compound & space group & system & method & remark & equilibrium activation energy of diffusion by Mo vacancies, from its most stable site (Mo-rich) [eV] & equilibrium activation energy of diffusion by Mo vacancies, from its most stable site (N-rich) [eV] \\
\hline
molybdenum nitride (MoN) & Pnma & La impurity, rich limits from the elemental reference phases or the onset of spontaneous vacancy formation, neglecting secondary compound phases & r²SCAN & this method missed its lab check; the perfect host can distort, which makes this less sure; this route is in doubt & 2.61 & 1.58 \\